Relaxed structures from a DFT study of these cases:
- a Si dangling bond (backed by two N and one O) with P in place of the Si near the interface of Si2N2O on Si(001)
- a Si dangling bond (backed by two N and one O) near the interface of Si2N2O on Si(001)

They can include metastable forms and reference structures, such as a clean host or a free molecule. Learned potentials proposed many of the starting structures, and made any amorphous part.

A periodic cell (H7N50O25PSi160, charge -2), relaxed in r2SCAN:
243
Lattice="11.5491 0 0 0 11.5491 0 -0.0578 0.2343 28.0609" pbc="T T T"
O 7.294 7.426 0.076
N 11.343 0.202 0.16
N 3.528 3.347 0.363
Si 9.524 3.914 0.72
Si 6.545 11.468 0.693
Si 1.403 7.832 0.837
Si 1.398 0.347 0.886
Si 5.835 7.433 0.877
Si 9.713 0.087 0.979
Si 5.133 3.667 0.96
Si 10.508 7.807 0.969
Si 2.111 4.059 1.138
Si 5.918 9.555 2.003
Si 1.903 9.829 2.039
Si 5.833 1.776 2.141
Si 9.665 5.869 2.078
Si 9.546 2.057 2.243
Si 9.751 9.657 2.237
Si 5.682 5.614 2.299
Si 1.98 6.038 2.317
Si 1.686 2.111 2.397
Si 3.91 9.745 3.357
Si 3.813 1.917 3.492
Si 7.722 5.771 3.499
Si 7.748 9.577 3.509
Si 7.651 1.977 3.6
Si 11.534 5.788 3.566
Si 0.091 9.749 3.603
Si 11.379 2.042 3.732
Si 3.852 5.916 3.698
Si 3.834 3.875 4.883
Si 7.717 3.905 4.934
Si 7.7 7.697 4.912
Si 0.001 7.766 4.907
Si 3.882 7.893 4.91
Si 7.695 11.543 4.88
Si 3.834 11.58 4.874
Si 11.516 0.073 5.004
Si 11.502 3.956 5.031
Si 5.763 0.055 6.243
Si 5.758 3.931 6.249
Si 1.931 0.062 6.288
Si 1.934 3.889 6.282
Si 1.937 7.782 6.265
Si 5.781 7.798 6.296
Si 9.621 7.75 6.291
Si 9.576 11.581 6.315
Si 9.583 3.925 6.353
Si 5.766 2 7.601
Si 1.939 5.829 7.611
Si 5.742 5.839 7.631
Si 1.905 9.694 7.649
Si 1.923 1.985 7.65
Si 9.593 1.976 7.661
Si 9.596 5.842 7.685
Si 5.768 9.72 7.654
Si 9.587 9.671 7.675
Si -0.015 1.988 9
Si 3.852 2.019 8.988
Si 7.663 2.004 9.006
Si 0.012 5.807 8.986
Si 3.825 5.818 9.01
Si 7.654 5.832 9.021
Si -0.013 9.691 9.018
Si 3.835 9.714 9.013
Si 7.665 9.719 9.043
Si 0.003 7.728 10.329
Si 3.824 7.756 10.33
Si -0.014 0.088 10.371
Si 3.835 0.123 10.361
Si 7.661 0.115 10.4
Si -0.008 3.898 10.394
Si 3.813 3.902 10.411
Si 7.661 3.902 10.408
Si 7.644 7.764 10.355
Si 9.608 7.733 11.639
Si 9.61 0.108 11.723
Si 1.915 0.169 11.723
Si 5.718 7.728 11.705
Si 1.916 7.764 11.695
Si 5.727 0.132 11.761
Si 1.89 3.9 11.808
Si 5.73 3.883 11.782
Si 9.608 3.894 11.757
Si 9.612 9.661 12.949
Si 1.899 9.749 12.955
Si 5.686 9.683 12.98
Si 5.737 5.816 13.109
Si 1.916 5.872 13.111
Si 9.568 5.86 13.056
Si 5.711 2.013 13.245
Si 9.648 1.986 13.173
Si 1.883 2.003 13.26
Si 7.652 9.557 14.209
Si 3.765 9.709 14.34
Si -0.011 9.831 14.28
Si 11.487 5.993 14.388
Si 7.72 1.948 14.524
Si 3.842 5.806 14.513
Si 7.665 5.782 14.467
Si 3.783 1.997 14.711
Si 11.504 2.045 14.691
Si 7.638 11.385 15.598
Si 3.758 7.813 15.715
Si 7.571 7.757 15.724
Si 11.506 8 15.662
Si -0.011 4.188 15.847
Si 7.803 3.894 15.9
Si 3.784 11.457 15.912
Si 11.419 11.501 15.94
Si 3.794 4.011 16.091
Si 9.528 8.233 16.892
Si 5.828 10.702 16.903
Si 1.833 7.876 17.074
Si 5.626 8.188 17.056
Si 5.883 3.674 17.227
Si 1.808 11.123 17.249
Si 9.345 11.13 17.166
Si 9.717 4.428 17.307
Si 1.783 4.653 17.321
O 9.28 1.007 18.023
N 1.664 6.312 18.023
N 1.885 9.461 17.973
N 9.065 9.598 18.046
N 6.075 2.201 18.272
H 10.048 3.369 18.285
Si 9.73 6.59 18.44
O 5.286 7.266 18.418
O 1.476 3.524 18.498
N 1.91 0.681 18.598
N 6.297 4.701 18.629
Si 6.141 0.503 18.737
N 8.221 7.162 19.076
Si 1.705 2.224 19.426
Si 5.477 5.984 19.416
Si 8.839 1.459 19.506
Si 6.632 3.273 19.511
Si 8.248 8.859 19.463
N 10.983 7.05 19.619
N 4.838 11.233 19.62
Si 3.294 0.358 19.703
Si 1.081 6.561 19.672
Si 1.626 9.466 19.673
N 7.481 0.484 19.89
H 7.882 6.682 19.904
O 6.764 9.389 19.933
N 3.351 2.062 19.969
N 8.231 3.02 19.978
N 4.085 5.138 19.989
O 0.043 9.665 20.009
N 2.071 7.916 20.317
O 10.113 1.176 20.468
N 2.493 10.643 20.591
Si 4.1 3.42 20.668
Si 10.792 8.411 20.682
O 5.694 3.132 20.847
N 1.314 5.325 20.781
O 6.229 6.509 20.817
Si 5.478 10.032 20.774
N 0.788 2.507 20.947
N 9.178 8.808 20.922
Si 2.978 5.48 21.237
N 4.673 8.62 21.466
Si 7.467 0.352 21.611
Si 10.836 2.074 21.619
Si 8.42 3.273 21.694
O 10.03 3.502 21.805
Si 1.319 3.921 21.8
Si 3.016 8.127 21.795
N 3.037 3.89 21.875
N 6.007 11.146 22.013
H 7.672 4.447 22.115
Si 5.867 7.463 22.113
O 11.453 8.167 22.14
Si 2.383 10.787 22.264
N 8.698 10.993 22.335
N 8.025 1.783 22.505
N 3.033 6.59 22.506
Si 8.637 9.309 22.469
N 7.129 8.485 22.745
O 1.059 11.488 22.799
O 3.602 11.66 22.763
N 2.415 9.241 22.938
N 10.743 1.435 23.248
Si 5.112 0.296 23.285
Si 9.128 0.719 23.423
N 5.139 2.025 23.37
H 6.028 2.509 23.389
N 0.804 4.294 23.449
N 5.371 6.367 23.437
H 6.754 8.809 23.641
Si 11.006 8.046 23.689
O 7.926 6 23.848
Si 0.824 1.088 23.915
N 10.479 6.472 23.911
N 9.676 9.117 23.891
N 2.198 2.148 23.97
Si 3.763 6.027 23.998
Si 3.88 2.638 24.312
N 3.49 4.357 24.444
Si 11.339 5.147 24.46
Si 6.504 5.943 24.598
P 1.968 9.425 24.568
Si 1.893 3.706 24.673
N 0.788 8.197 24.746
Si 9.182 5.901 24.822
N 5.374 11.341 24.873
N 8.516 11.559 24.907
N 9.913 4.348 25.042
O 6.524 4.456 25.244
Si 9.183 10.019 25.279
H 5.059 10.428 25.3
N 3.24 6.935 25.357
O 0.623 0.612 25.453
O 6.414 7.096 25.737
Si 1.573 7.104 25.847
N 0.719 5.62 25.885
N 4.144 2.126 25.971
Si 5.419 0.995 26.08
N 6.889 1.958 26.116
O 8.074 9.174 26.119
O 8.877 6.667 26.223
N 9.83 1.713 26.31
N 1.634 3.276 26.337
O 4.45 9.33 26.343
O 10.406 10.461 26.268
Si 8.271 0.977 26.37
Si 11.004 0.434 26.535
Si 9.804 3.41 26.457
Si 6.897 3.61 26.609
Si 7.653 7.691 26.589
Si 3.734 8.003 26.705
Si 2.953 2.465 27.146
Si 0.822 4.481 27.257
N 2.015 7.889 27.304
N 8.404 3.859 27.361
O 5.424 0.25 27.524
O 5.835 4.205 27.63
H 9.996 8.158 27.631
N 10.823 3.988 27.7
O 2.406 1.044 27.775
N 8.15 0.286 28.001
O 4.539 7.279 27.953

A periodic cell (H7N50O25PSi160, charge -1, net moment 1 μB), relaxed in r2SCAN:
243
Lattice="11.5491 0 0 0 11.5491 0 -0.0578 0.2343 28.0609" pbc="T T T"
O 7.291 7.426 0.076
N 11.341 0.203 0.161
N 3.529 3.347 0.374
Si 9.522 3.916 0.713
Si 6.541 11.465 0.685
Si 1.409 7.834 0.833
Si 1.395 0.351 0.884
Si 5.832 7.425 0.871
Si 9.711 0.088 0.974
Si 5.135 3.671 0.957
Si 10.506 7.809 0.967
Si 2.108 4.062 1.134
Si 5.917 9.55 1.998
Si 1.903 9.831 2.039
Si 5.836 1.776 2.139
Si 9.664 5.872 2.079
Si 9.543 2.059 2.241
Si 9.753 9.66 2.236
Si 5.683 5.615 2.305
Si 1.98 6.038 2.317
Si 1.683 2.114 2.396
Si 3.909 9.746 3.358
Si 3.812 1.914 3.489
Si 7.724 5.769 3.507
Si 7.746 9.575 3.507
Si 7.651 1.978 3.602
Si 11.534 5.789 3.57
Si 0.09 9.751 3.603
Si 11.376 2.046 3.733
Si 3.851 5.916 3.697
Si 3.836 3.874 4.877
Si 7.719 3.902 4.937
Si 7.7 7.697 4.911
Si 0 7.768 4.906
Si 3.879 7.892 4.908
Si 7.696 11.542 4.878
Si 3.832 11.581 4.873
Si 11.515 0.075 5.001
Si 11.501 3.957 5.032
Si 5.763 0.054 6.24
Si 5.758 3.932 6.247
Si 1.929 0.061 6.286
Si 1.936 3.886 6.277
Si 9.62 7.75 6.292
Si 1.936 7.783 6.265
Si 5.78 7.798 6.293
Si 9.575 11.579 6.315
Si 9.584 3.924 6.355
Si 1.923 1.984 7.648
Si 5.766 2.002 7.601
Si 1.942 5.825 7.608
Si 5.741 5.838 7.633
Si 9.593 1.975 7.663
Si 9.596 5.84 7.689
Si 1.902 9.693 7.652
Si 5.768 9.721 7.656
Si 9.587 9.672 7.682
Si -0.014 1.985 8.998
Si 3.85 2.018 8.986
Si 7.662 2.005 9.005
Si 0.016 5.802 8.983
Si 3.826 5.817 9.009
Si 7.654 5.834 9.023
Si -0.014 9.688 9.021
Si 3.834 9.713 9.014
Si 7.662 9.721 9.048
Si 0.005 7.722 10.325
Si 3.824 7.755 10.329
Si -0.015 0.087 10.369
Si 3.836 0.125 10.362
Si 7.66 0.119 10.402
Si -0.008 3.894 10.391
Si 3.815 3.902 10.409
Si 7.66 3.901 10.406
Si 7.643 7.765 10.355
Si 9.609 7.731 11.635
Si 9.611 0.106 11.725
Si 1.914 0.164 11.724
Si 5.718 7.728 11.706
Si 1.917 7.761 11.695
Si 5.725 0.131 11.767
Si 1.891 3.898 11.81
Si 5.73 3.883 11.785
Si 9.608 3.893 11.758
Si 9.615 9.658 12.947
Si 1.899 9.745 12.956
Si 5.687 9.682 12.983
Si 5.737 5.816 13.111
Si 1.915 5.872 13.113
Si 9.566 5.86 13.054
Si 9.648 1.984 13.175
Si 1.884 1.999 13.261
Si 5.712 2.014 13.25
Si 7.656 9.553 14.205
Si 3.765 9.707 14.339
Si -0.011 9.831 14.278
Si 11.482 5.995 14.386
Si 7.723 1.945 14.524
Si 3.842 5.804 14.51
Si 7.666 5.779 14.465
Si 3.782 1.993 14.709
Si 11.506 2.044 14.687
Si 7.641 11.378 15.597
Si 3.757 7.811 15.714
Si 7.574 7.755 15.723
Si 11.507 8.002 15.664
Si -0.014 4.194 15.846
Si 7.803 3.893 15.901
Si 3.784 11.451 15.912
Si 11.42 11.501 15.938
Si 3.794 4.009 16.092
Si 9.528 8.231 16.896
Si 5.83 10.703 16.905
Si 1.832 7.876 17.077
Si 5.627 8.184 17.056
Si 5.883 3.677 17.234
Si 9.346 11.129 17.171
Si 9.717 4.423 17.313
Si 1.779 4.652 17.327
Si 1.807 11.123 17.254
O 9.279 1.008 18.021
N 1.664 6.311 18.019
N 1.883 9.46 17.967
N 9.067 9.596 18.041
N 6.076 2.203 18.266
H 10.056 3.357 18.279
Si 9.734 6.588 18.445
O 5.288 7.266 18.414
O 1.466 3.52 18.492
N 1.911 0.686 18.591
N 6.297 4.703 18.627
Si 6.143 0.506 18.74
N 8.223 7.163 19.071
Si 1.702 2.225 19.43
Si 5.476 5.986 19.42
Si 8.841 1.459 19.508
Si 6.634 3.273 19.512
Si 8.248 8.859 19.467
N 10.985 7.048 19.617
N 4.84 11.235 19.614
Si 3.296 0.36 19.7
Si 1.085 6.562 19.676
Si 1.627 9.464 19.673
N 7.482 0.485 19.889
H 7.877 6.682 19.897
O 6.764 9.391 19.922
N 3.35 2.066 19.962
N 8.233 3.022 19.974
N 4.085 5.14 19.989
O 0.043 9.661 20.002
N 2.075 7.916 20.313
O 10.117 1.176 20.465
N 2.494 10.645 20.579
Si 4.099 3.42 20.669
Si 10.794 8.411 20.685
O 5.694 3.13 20.843
N 1.318 5.324 20.78
O 6.235 6.509 20.814
Si 5.479 10.03 20.774
N 0.788 2.51 20.946
N 9.178 8.809 20.92
Si 2.981 5.483 21.242
N 4.676 8.617 21.46
Si 7.464 0.354 21.613
Si 10.837 2.074 21.62
Si 8.421 3.276 21.694
O 10.031 3.504 21.801
Si 1.32 3.922 21.802
Si 3.017 8.134 21.802
N 3.039 3.89 21.876
N 6.005 11.146 22.012
H 7.67 4.451 22.108
Si 5.868 7.463 22.113
O 11.451 8.166 22.141
Si 2.376 10.79 22.254
N 8.696 10.995 22.334
N 8.024 1.785 22.502
N 3.033 6.593 22.509
Si 8.638 9.31 22.47
N 7.129 8.487 22.743
O 3.598 11.667 22.746
O 1.057 11.507 22.78
N 2.406 9.251 22.926
N 10.74 1.44 23.25
Si 5.103 0.291 23.284
Si 9.127 0.721 23.422
N 5.141 2.021 23.376
H 6.032 2.501 23.397
N 0.804 4.296 23.449
N 5.372 6.365 23.434
H 6.751 8.817 23.635
Si 11.009 8.05 23.696
O 7.928 5.999 23.849
Si 0.824 1.091 23.912
N 10.48 6.476 23.912
N 9.677 9.12 23.891
N 2.198 2.15 23.974
Si 3.764 6.031 24.002
Si 3.881 2.641 24.312
N 3.491 4.36 24.444
Si 11.341 5.152 24.459
Si 6.504 5.938 24.595
P 1.959 9.448 24.57
Si 1.894 3.71 24.673
Si 9.184 5.905 24.823
N 0.785 8.204 24.754
N 5.356 11.334 24.875
N 8.514 11.56 24.907
N 9.915 4.351 25.044
O 6.524 4.449 25.241
Si 9.18 10.018 25.279
H 5.057 10.419 25.309
N 3.247 6.937 25.364
O 0.62 0.617 25.452
O 6.41 7.084 25.741
Si 1.579 7.112 25.843
N 0.722 5.625 25.884
N 4.144 2.131 25.974
Si 5.412 0.993 26.077
N 6.885 1.954 26.121
O 8.07 9.175 26.119
O 8.876 6.671 26.224
N 9.827 1.714 26.318
N 1.636 3.279 26.341
O 10.4 10.463 26.274
Si 8.268 0.977 26.369
O 4.505 9.305 26.401
Si 11.002 0.434 26.532
Si 9.804 3.412 26.455
Si 6.895 3.609 26.606
Si 7.647 7.691 26.585
Si 3.75 7.989 26.717
Si 2.954 2.468 27.146
Si 0.822 4.487 27.251
N 2.022 7.886 27.31
N 8.403 3.859 27.362
O 5.415 0.254 27.527
O 5.839 4.209 27.632
H 9.997 8.156 27.629
N 10.824 3.992 27.702
O 2.409 1.048 27.782
N 8.146 0.285 28.005
O 4.528 7.237 27.974

A periodic cell (H7N50O25PSi160), relaxed in r2SCAN:
243
Lattice="11.5491 0 0 0 11.5491 0 -0.0578 0.2343 28.0609" pbc="T T T"
O 7.326 7.496 0.091
N 11.335 0.216 0.169
N 3.504 3.335 0.353
Si 9.497 3.909 0.716
Si 6.544 11.498 0.678
Si 5.847 7.69 0.814
Si 1.387 0.328 0.897
Si 5.101 3.714 0.911
Si 1.356 7.773 0.89
Si 9.709 0.097 0.985
Si 10.469 7.813 0.984
Si 2.078 4.023 1.137
Si 1.897 9.805 2.039
Si 5.817 1.828 2.101
Si 5.551 5.75 2.14
Si 9.611 5.876 2.067
Si 5.957 9.664 2.101
Si 9.531 2.063 2.248
Si 9.755 9.675 2.253
Si 1.673 2.087 2.41
Si 1.91 5.986 2.352
Si 7.619 5.834 3.415
Si 3.894 9.763 3.379
Si 3.809 1.923 3.48
Si 7.627 1.997 3.586
Si 11.462 5.781 3.588
Si 7.783 9.622 3.568
Si 0.091 9.748 3.615
Si 11.361 2.046 3.741
Si 3.815 5.938 3.676
Si 3.825 0.052 4.883
Si 3.83 3.89 4.859
Si 7.66 3.955 4.876
Si 7.676 7.706 4.905
Si 11.53 7.766 4.915
Si 3.862 7.899 4.911
Si 7.695 11.588 4.906
Si 11.51 0.078 5.009
Si 11.471 3.955 5.042
Si 5.739 3.944 6.241
Si 1.923 0.076 6.293
Si 5.755 0.065 6.253
Si 1.925 3.902 6.263
Si 9.531 3.947 6.324
Si 1.921 7.788 6.269
Si 5.765 7.805 6.296
Si 9.598 7.751 6.292
Si 9.575 11.6 6.331
Si 1.919 2.004 7.646
Si 5.758 2.015 7.603
Si 1.937 5.83 7.61
Si 5.733 5.844 7.635
Si 9.574 2.004 7.656
Si 9.583 5.843 7.687
Si 1.896 9.702 7.653
Si 5.76 9.727 7.661
Si 9.572 9.678 7.68
Si 3.844 2.027 8.989
Si 7.654 2.01 9.01
Si 11.524 2.006 8.989
Si 0.008 5.803 8.98
Si 3.821 5.82 9.013
Si 7.647 5.836 9.027
Si 3.827 9.716 9.018
Si 11.526 9.693 9.017
Si 7.655 9.722 9.053
Si 0.003 7.724 10.321
Si 3.824 7.756 10.332
Si -0.021 0.098 10.358
Si 3.835 0.129 10.363
Si 7.658 0.121 10.405
Si -0.007 3.901 10.396
Si 3.816 3.906 10.416
Si 7.66 3.903 10.412
Si 7.642 7.766 10.359
Si 9.612 7.729 11.637
Si 9.613 0.107 11.726
Si 1.91 0.166 11.72
Si 5.719 7.726 11.71
Si 1.916 7.76 11.694
Si 5.726 0.129 11.771
Si 1.893 3.899 11.815
Si 5.733 3.881 11.792
Si 9.611 3.893 11.764
Si 9.625 9.656 12.948
Si 1.905 9.744 12.953
Si 5.695 9.678 12.988
Si 5.747 5.814 13.117
Si 1.922 5.871 13.116
Si 9.575 5.859 13.06
Si 9.657 1.981 13.18
Si 1.889 1.996 13.262
Si 5.72 2.01 13.257
Si 7.668 9.545 14.207
Si 3.771 9.699 14.341
Si 0.001 9.823 14.282
Si 11.493 5.989 14.392
Si 7.734 1.938 14.53
Si 3.852 5.798 14.512
Si 7.677 5.775 14.472
Si 3.789 1.985 14.712
Si 11.518 2.036 14.694
Si 7.661 11.369 15.599
Si 7.596 7.749 15.733
Si 3.776 7.802 15.72
Si -0.021 7.994 15.671
Si 7.821 3.887 15.907
Si 0.004 4.186 15.852
Si 3.797 11.441 15.916
Si 11.44 11.489 15.947
Si 3.811 4.001 16.093
Si 9.554 8.219 16.908
Si 5.847 10.693 16.901
Si 1.856 7.86 17.085
Si 5.648 8.175 17.064
Si 5.901 3.668 17.236
Si 9.368 11.118 17.173
Si 9.739 4.415 17.322
Si 1.802 4.638 17.333
Si 1.828 11.099 17.266
O 9.301 1.005 18.013
N 1.692 6.298 18.035
N 1.912 9.437 17.986
N 9.097 9.586 18.056
N 6.095 2.192 18.271
H 10.077 3.347 18.287
O 5.314 7.263 18.432
O 1.495 3.497 18.495
Si 9.767 6.577 18.46
N 1.931 0.65 18.616
N 6.312 4.692 18.634
Si 6.164 0.493 18.733
N 8.257 7.148 19.092
Si 1.729 2.199 19.428
Si 5.5 5.976 19.428
Si 8.862 1.454 19.497
Si 6.651 3.262 19.515
Si 8.291 8.843 19.479
N 11.02 7.04 19.639
N 4.866 11.212 19.614
Si 3.322 0.337 19.715
Si 1.115 6.548 19.689
Si 1.665 9.442 19.691
N 7.51 0.47 19.88
H 7.915 6.666 19.918
O 6.804 9.371 19.941
N 3.376 2.046 19.969
N 8.251 3.012 19.979
N 4.108 5.133 20.005
O 0.085 9.651 20.029
N 2.107 7.9 20.354
O 10.131 1.159 20.462
N 2.542 10.607 20.609
Si 4.121 3.407 20.669
Si 10.842 8.398 20.709
N 1.338 5.306 20.791
O 6.262 6.486 20.833
Si 5.507 10.008 20.763
N 0.81 2.483 20.942
O 5.715 3.117 20.852
N 9.225 8.787 20.939
Si 2.999 5.468 21.254
N 4.711 8.599 21.475
Si 7.502 0.331 21.598
Si 10.857 2.053 21.613
Si 8.442 3.259 21.696
O 10.054 3.483 21.805
Si 1.342 3.893 21.79
Si 3.056 8.12 21.842
N 3.059 3.871 21.883
N 6.037 11.13 21.996
H 7.701 4.434 22.134
Si 5.903 7.451 22.119
O -0.033 8.173 22.174
Si 2.421 10.777 22.278
N 8.723 10.973 22.343
N 8.043 1.764 22.499
N 3.047 6.57 22.537
Si 8.686 9.29 22.482
O 3.624 11.703 22.732
N 7.17 8.472 22.752
O 1.074 11.472 22.767
N 2.529 9.256 23.024
Si 5.141 0.314 23.228
N 10.758 1.414 23.243
Si 9.144 0.71 23.42
N 5.172 2.025 23.392
H 6.051 2.524 23.421
N 0.807 4.245 23.439
N 5.386 6.371 23.464
H 6.794 8.809 23.64
Si 11.09 8.058 23.731
Si 0.83 1.052 23.907
O 7.954 6.053 23.871
N 10.533 6.487 23.949
N 9.739 9.118 23.913
N 2.208 2.109 23.972
Si 3.781 5.97 24.006
Si 3.879 2.6 24.311
Si 11.323 5.09 24.426
N 3.494 4.309 24.453
Si 6.529 5.947 24.61
P 1.981 9.557 24.618
Si 1.89 3.663 24.673
Si 9.211 5.929 24.836
N 0.906 8.19 24.799
N 5.414 11.344 24.824
N 8.523 11.555 24.91
N 9.88 4.342 25.023
H 5.255 10.392 25.12
O 6.558 4.443 25.215
Si 9.205 10.022 25.281
N 3.24 6.795 25.422
O 0.605 0.638 25.461
O 3.27 9.355 25.652
O 6.429 7.084 25.779
N 0.689 5.527 25.869
Si 1.539 6.974 25.855
N 4.135 2.068 25.979
Si 5.422 0.962 26.077
N 6.87 1.939 26.145
O 8.065 9.175 26.089
N 9.814 1.72 26.319
N 1.625 3.223 26.34
O 8.913 6.672 26.254
O 10.405 10.467 26.295
Si 8.269 0.97 26.371
Si 9.773 3.414 26.448
Si 10.996 0.449 26.542
Si 6.881 3.606 26.594
Si 7.691 7.694 26.599
Si 3.512 8.02 26.603
Si 2.943 2.425 27.148
Si 0.801 4.416 27.258
N 8.376 3.863 27.362
N 1.978 7.697 27.371
O 5.45 11.646 27.465
O 5.789 4.232 27.569
O 4.708 8.193 27.648
H 10 8.199 27.637
N 10.792 3.98 27.697
O 2.419 1.006 27.8
N 8.147 0.285 28.009

A periodic cell (H7N50O25PSi160, charge +1, net moment 1 μB), relaxed in r2SCAN:
243
Lattice="11.5491 0 0 0 11.5491 0 -0.0578 0.2343 28.0609" pbc="T T T"
O 7.308 7.515 0.087
N 11.34 0.2 0.172
N 3.507 3.337 0.339
Si 9.497 3.906 0.725
Si 6.549 11.509 0.683
Si 5.832 7.722 0.814
Si 1.392 0.324 0.904
Si 5.103 3.723 0.905
Si 1.339 7.779 0.924
Si 9.713 0.094 0.995
Si 10.456 7.814 0.99
Si 2.086 4.017 1.143
Si 5.819 1.84 2.099
Si 5.534 5.766 2.127
Si 9.603 5.875 2.07
Si 5.954 9.682 2.11
Si 1.898 9.809 2.053
Si 9.534 2.062 2.254
Si 9.75 9.676 2.262
Si 1.675 2.083 2.415
Si 1.904 5.979 2.359
Si 7.607 5.843 3.408
Si 3.893 9.768 3.39
Si 3.813 1.926 3.481
Si 7.626 2 3.587
Si 11.454 5.781 3.592
Si 7.779 9.625 3.576
Si 0.087 9.75 3.624
Si 11.363 2.049 3.746
Si 3.812 5.943 3.678
Si 7.692 0.044 4.909
Si 3.824 0.059 4.888
Si 3.829 3.894 4.859
Si 7.653 3.962 4.872
Si 7.671 7.708 4.907
Si 11.527 7.767 4.918
Si 3.861 7.902 4.916
Si 11.508 0.082 5.014
Si 11.469 3.957 5.046
Si 5.737 3.946 6.242
Si 1.921 0.08 6.297
Si 5.753 0.068 6.256
Si 9.572 0.054 6.333
Si 1.924 3.905 6.264
Si 9.525 3.952 6.322
Si 1.919 7.79 6.272
Si 5.763 7.806 6.299
Si 9.595 7.752 6.293
Si 1.917 2.007 7.647
Si 5.756 2.019 7.604
Si 1.936 5.833 7.611
Si 5.731 5.846 7.636
Si 9.57 2.009 7.655
Si 9.581 5.846 7.687
Si 1.895 9.704 7.654
Si 5.758 9.729 7.662
Si 9.57 9.681 7.68
Si 3.842 2.029 8.989
Si 7.651 2.012 9.01
Si 11.521 2.01 8.987
Si 0.006 5.805 8.979
Si 3.82 5.821 9.014
Si 7.645 5.837 9.027
Si 3.826 9.718 9.018
Si 11.524 9.695 9.016
Si 7.654 9.724 9.052
Si 0.001 7.726 10.319
Si 3.823 7.758 10.331
Si 3.834 0.131 10.361
Si 7.657 0.123 10.403
Si 11.526 0.1 10.355
Si -0.009 3.903 10.395
Si 3.815 3.907 10.415
Si 7.659 3.905 10.412
Si 7.641 7.767 10.358
Si 9.611 7.729 11.635
Si 9.612 0.108 11.723
Si 1.909 0.167 11.716
Si 5.718 7.727 11.709
Si 1.915 7.76 11.692
Si 5.724 0.13 11.769
Si 1.891 3.899 11.812
Si 5.732 3.882 11.79
Si 9.61 3.894 11.761
Si 1.904 9.745 12.949
Si 9.624 9.657 12.945
Si 5.694 9.679 12.985
Si 5.746 5.814 13.115
Si 1.921 5.872 13.113
Si 9.574 5.86 13.058
Si 9.656 1.981 13.176
Si 1.889 1.997 13.258
Si 5.72 2.01 13.253
Si 7.667 9.545 14.204
Si 3.771 9.699 14.336
Si 0.001 9.823 14.277
Si 11.493 5.987 14.389
Si 7.734 1.938 14.526
Si 3.85 5.797 14.509
Si 7.677 5.774 14.468
Si 3.789 1.985 14.705
Si 11.517 2.036 14.688
Si 7.662 11.369 15.597
Si 7.595 7.747 15.728
Si 3.776 7.801 15.715
Si -0.02 7.993 15.665
Si 0.004 4.183 15.847
Si 7.822 3.886 15.902
Si 3.799 11.443 15.909
Si 11.44 11.49 15.94
Si 3.811 3.998 16.088
Si 9.554 8.217 16.9
Si 5.847 10.689 16.894
Si 1.857 7.858 17.077
Si 5.647 8.173 17.059
Si 5.902 3.667 17.228
Si 9.37 11.117 17.167
Si 9.74 4.409 17.318
Si 1.803 4.63 17.323
Si 1.83 11.101 17.252
O 9.308 1.002 18.013
N 1.695 6.293 18.032
N 1.912 9.441 17.984
N 9.101 9.584 18.055
N 6.096 2.191 18.272
H 10.077 3.349 18.292
Si 9.762 6.571 18.448
O 5.311 7.265 18.435
O 1.495 3.498 18.5
N 1.935 0.645 18.616
N 6.314 4.69 18.632
Si 6.166 0.493 18.722
N 8.258 7.143 19.094
Si 1.732 2.196 19.421
Si 5.501 5.973 19.419
Si 8.864 1.454 19.492
Si 6.654 3.262 19.512
Si 8.295 8.839 19.468
N 11.021 7.04 19.635
N 4.865 11.208 19.612
Si 3.326 0.34 19.704
Si 1.111 6.537 19.673
Si 1.657 9.451 19.678
N 7.509 0.471 19.878
H 7.922 6.662 19.923
N 3.378 2.043 19.974
N 8.254 3.011 19.982
N 4.11 5.129 20.006
O 6.813 9.367 19.953
O 0.085 9.659 20.04
N 2.104 7.904 20.342
O 10.128 1.157 20.468
N 2.528 10.618 20.62
Si 4.127 3.403 20.67
Si 10.84 8.396 20.698
N 1.336 5.303 20.79
O 6.256 6.482 20.831
Si 5.516 10.015 20.752
O 5.72 3.117 20.854
N 9.226 8.786 20.936
N 0.819 2.466 20.951
Si 2.997 5.455 21.246
N 4.717 8.604 21.467
Si 7.505 0.338 21.591
Si 10.859 2.05 21.611
Si 8.445 3.26 21.695
O 10.059 3.478 21.816
Si 1.343 3.886 21.787
Si 3.08 8.095 21.782
N 3.061 3.866 21.888
N 6.039 11.132 21.994
H 7.71 4.436 22.138
Si 5.909 7.446 22.112
O -0.027 8.173 22.172
Si 2.435 10.79 22.276
N 8.722 10.974 22.34
N 8.048 1.765 22.504
N 3.045 6.572 22.526
Si 8.674 9.294 22.467
N 7.175 8.454 22.756
O 3.628 11.692 22.767
O 1.098 11.353 22.93
N 2.564 9.237 23.006
Si 5.16 0.321 23.228
N 10.776 1.393 23.239
Si 9.143 0.705 23.42
N 5.159 2.034 23.382
H 6.04 2.529 23.432
N 0.807 4.248 23.438
N 5.383 6.372 23.466
Si 11.038 8.051 23.703
H 6.862 8.691 23.697
Si 0.826 1.052 23.935
O 7.952 6.053 23.88
N 9.72 9.117 23.909
N 2.198 2.108 23.974
Si 3.78 5.973 23.996
N 10.528 6.484 23.962
Si 3.876 2.604 24.315
Si 11.315 5.08 24.423
N 3.484 4.321 24.468
P 2.028 9.346 24.528
Si 6.525 5.934 24.611
Si 1.882 3.663 24.676
N 0.876 8.201 24.8
N 5.445 11.356 24.819
Si 9.203 5.919 24.852
N 8.52 11.555 24.909
N 9.881 4.337 25.03
H 5.609 10.397 25.084
O 6.558 4.43 25.208
Si 9.186 10.021 25.282
N 3.224 6.856 25.395
O 0.638 0.531 25.467
O 3.153 9.412 25.639
O 6.417 7.067 25.784
N 0.689 5.522 25.869
Si 1.533 6.956 25.896
N 4.134 2.058 25.971
Si 5.435 0.965 26.081
N 6.879 1.941 26.148
O 8.03 9.168 26.059
N 9.84 1.706 26.299
N 1.614 3.209 26.335
O 8.905 6.673 26.262
O 10.39 10.444 26.297
Si 8.28 0.973 26.377
Si 9.78 3.401 26.455
Si 11.003 0.419 26.551
Si 6.887 3.605 26.597
Si 7.675 7.689 26.601
Si 3.489 8.044 26.622
Si 2.944 2.418 27.15
Si 0.802 4.399 27.272
N 8.383 3.851 27.361
N 1.967 7.71 27.381
O 5.463 11.64 27.461
O 5.793 4.241 27.561
H 10.001 8.202 27.637
O 4.707 8.269 27.614
N 10.793 3.974 27.702
O 2.419 0.999 27.796
N 8.156 0.29 28.008
